{"formula": "Hf₅FeRu₄", "sg": "No. 123", "xc": "r²SCAN", "N(E_F) with SOC [per eV per atom]": 0.23, "SOC-corrected cohesive energy [eV atom⁻¹]": 6.64}
{"formula": "LiGdS₂", "sg": "No. 166", "xc": "r²SCAN", "conduction-band effective mass [mₑ]": 0.57}
{"formula": "Sr₅Tl₃", "sg": "No. 140", "xc": "r²SCAN", "bulk modulus [GPa]": 23}
{"formula": "NdPtSb", "sg": "No. 186", "xc": "r²SCAN", "ε_1 at 633 nm": 4.2, "ε″(633 nm)": 19}